Calculated properties

When the Zn_Cu-O_i pair in copper (No. 225) (separated by 3.16 Å, 3 host atoms adjacent to both, 6 Cu around O, 108-site supercell) is calculated with PBEsol on rescaled r2SCAN geometries (remark: not checked against measurements), the pair binding energy (positive when binding is favorable) is 0.014 eV.
When lone copper adatom on suspended monolayer 1H-MoS2 with one Mo and three of its coordinating S atoms missing, cut from the upper surface is calculated with RPBE on r2SCAN+rVV10 geometries (remark: the same calculation in r2SCAN+rVV10 missed its lab check), the depth of the deepest binding site below the free-atom energy (positive if bound) is 3.11 eV and the lowest-energy-site energy with respect to an adatom on the pristine monolayer is -2.33 eV.
We ran rev-vdW-DF2 on r2SCAN+rVV10 geometries on single Ag atom on free-standing monolayer 1H-WS2 with a V_WS6 vacancy complex (one W and its six S neighbours missing) (remark: the same calculation in r2SCAN+rVV10 missed its lab check; the empty opening is metastable) and found that its depth of the deepest binding site below the free-atom energy (positive if bound) is 4.57 eV and its lowest-energy-site energy with respect to an adatom on the pristine monolayer is -3.99 eV.
When W single atom on pristine 1T-phase PtS2 monolayer, free-standing is calculated with rev-vdW-DF2 on r2SCAN+rVV10 geometries (remark: the same calculation in r2SCAN+rVV10 missed its lab check; may not be converged), the depth of the deepest binding site below the free-atom energy (positive if bound) is 6.46 eV and the energy of the transition state for crossing the sheet, with the free atom as zero is -4.69 eV.
When one Au atom on free-standing pristine monolayer 1H-MoSe2 is calculated with RPBE on r2SCAN+rVV10 geometries (remark: the same calculation in r2SCAN+rVV10 missed its lab check), the depth of the deepest binding site below the free-atom energy (positive if bound) is 0.33 eV and the energy of the transition state for crossing the sheet, with the free atom as zero is 4.21 eV.
We ran r2SCAN+rVV10 on a single Mo adatom on free-standing pristine graphene under 2% biaxial tensile strain (remark: this method missed its lab check) and found that its depth of the deepest binding site below the free-atom energy (positive if bound) is 0.37 eV, its energy of the transition state for crossing the sheet, with the free atom as zero is 6.07 eV, its energy of the Mo atom at its global minimum site, bulk Mo as reference is 5.63 eV and its energy change on moving one Mo atom from the bulk to the transition state for crossing the sheet is 12.06 eV.
We ran PBEsol on rescaled r2SCAN geometries on the defect pair of copper and off-center sulfur, each replacing one aluminum atom, in aluminum (No. 225) (separated by 4.34 Å, their lattice sites by 3.99 Å, no host atom adjacent to both, 3 Al around S, 108-site supercell) (remark: the same calculation in r2SCAN missed its lab check on indium's pairs in Cu and Ag; takes r2SCAN's k-mesh correction, which is too large for this functional; may include binding to the vacancy beside S; may not be converged with the k-mesh) and found that its pair binding energy (positive when binding is favorable) is 0.031 eV.
When the In_Ag–Pt_Ag defect pair in silver (No. 225) (cell with 108 lattice sites, actual separation 4.14 Å, nominal site separation 4.11 Å, 4 mutual host neighbours) is calculated with RPBE on rescaled r2SCAN geometries (remark: the same calculation in r2SCAN missed its lab check on indium's pairs in Cu and Ag; may not be converged with the k-mesh), the pair binding energy (positive when binding is favorable) is -0.039 eV.
When individual Mo atom on a free-standing 1H-MoTe2 monolayer in which O occupies one Te site of the upper Te plane is calculated with rev-vdW-DF2 on r2SCAN+rVV10 geometries (remark: the same calculation in r2SCAN+rVV10 missed its lab check), the depth of the deepest binding site below the free-atom energy (positive if bound) is 4.61 eV, the energy of the transition state for crossing the sheet, with the free atom as zero is -0.65 eV, the lowest-energy-site energy with respect to an adatom on the pristine monolayer is -3.43 eV and the energy change from an adatom on the pristine sheet to the transition state for crossing the sheet is 0.53 eV.
When single Al atom on freestanding 1H-WS2 monolayer with an S divacancy formed by removing the top and bottom S atoms of one column is calculated with rev-vdW-DF2 on r2SCAN+rVV10 geometries (remark: the same calculation in r2SCAN+rVV10 missed its lab check), the depth of the deepest binding site below the free-atom energy (positive if bound) is 1.86 eV, the energy of the transition state for crossing the sheet, with the free atom as zero is 1.27 eV, the lowest-energy-site energy with respect to an adatom on the pristine monolayer is -0.82 eV and the energy change from an adatom on the pristine sheet to the transition state for crossing the sheet is 2.31 eV.
We ran r2SCAN+rVV10 on one Mo atom on free-standing monolayer 1H-MoS2 with two neighbouring S vacancies in the upper face (remark: this method missed its lab check) and found that its depth of the deepest binding site below the free-atom energy (positive if bound) is 4.15 eV, its energy of the transition state for crossing the sheet, with the free atom as zero is -1.30 eV, its energy of the Mo atom at its global minimum site, bulk Mo as reference is 1.84 eV, its energy change on moving one Mo atom from the bulk to the transition state for crossing the sheet is 4.69 eV, its lowest-energy-site energy with respect to an adatom on the pristine monolayer is -2.97 eV and its energy change from an adatom on the pristine sheet to the transition state for crossing the sheet is -0.12 eV.
When individual Ta atom on a free-standing 1H-MoS2 monolayer in which O occupies one S site of the upper S plane is calculated with r2SCAN+rVV10 (remark: this method missed its lab check; a lower state that displaces an atom of the sheet isn't counted), the depth of the deepest binding site below the free-atom energy (positive if bound) is 4.97 eV, the energy of the Ta atom at its global minimum site, bulk Ta as reference is 3.33 eV and the lowest-energy-site energy with respect to an adatom on the pristine monolayer is -1.85 eV.
We ran RPBE on rescaled r2SCAN geometries on the Ti_Mo-N_i pair in molybdenum (No. 229) (separated by 2.15 Å, 4 host atoms adjacent to both, 5 Mo around N, 108-site supercell) (remark: not checked against measurements; the interaction reaches far, so further shells and periodic images may matter) and found that its pair binding energy (positive when binding is favorable) is 0.408 eV.
When single Fe atom on freestanding 1H-MoS2 monolayer with one S vacancy in the top S layer is calculated with RPBE on r2SCAN+rVV10 geometries (remark: the same calculation in r2SCAN+rVV10 missed its lab check), the depth of the deepest binding site below the free-atom energy (positive if bound) is 2.96 eV, the energy of the transition state for crossing the sheet, with the free atom as zero is 0.35 eV, the lowest-energy-site energy with respect to an adatom on the pristine monolayer is -1.39 eV and the energy change from an adatom on the pristine sheet to the transition state for crossing the sheet is 1.92 eV.
We ran rev-vdW-DF2 on r2SCAN+rVV10 geometries on one W atom on free-standing monolayer 1T-HfSe2 with one Se vacancy in the upper face (remark: the same calculation in r2SCAN+rVV10 missed its lab check) and found that its depth of the deepest binding site below the free-atom energy (positive if bound) is 5.17 eV and its lowest-energy-site energy with respect to an adatom on the pristine monolayer is -0.25 eV.
We ran r2SCAN+rVV10 on individual Rh atom on a free-standing 1H-MoS2 membrane with a single-atom Mo vacancy (remark: this method missed its lab check) and found that its depth of the deepest binding site below the free-atom energy (positive if bound) is 9.26 eV, its energy of the transition state for crossing the sheet, with the free atom as zero is -5.58 eV, its energy of the Rh atom at its global minimum site, bulk Rh as reference is -3.47 eV, its energy change on moving one Rh atom from the bulk to the transition state for crossing the sheet is 0.21 eV, its lowest-energy-site energy with respect to an adatom on the pristine monolayer is -6.28 eV and its energy change from an adatom on the pristine sheet to the transition state for crossing the sheet is -2.60 eV.